Calculated properties

SnIn3 (space group Pm-3m, #221) was studied in PBEsol (remark: doubtful), where its DOS near EF (about ±0.4 eV) equals 0.530 states/eV per atom.